r2SCAN+rVV10 predicts that a surface W atom (bonded to 10 W, and to S of the adsorbate; 0.1 Å above the adsorbate-free surface's top heavy atom; one of 2 alike) beside the adsorbed product of the step EtSH → SEt* + H* (EtSH dissociates at a bond to H) on clean (110) surface of tungsten (adsorbed at an areal density of 0.88/nm²) (remark: the product may have lower forms) has a shortest W–W bond length of 2.69 Å, a longest W–W bond of 3.18 Å and a W–S(ads) bond length of 2.43 Å.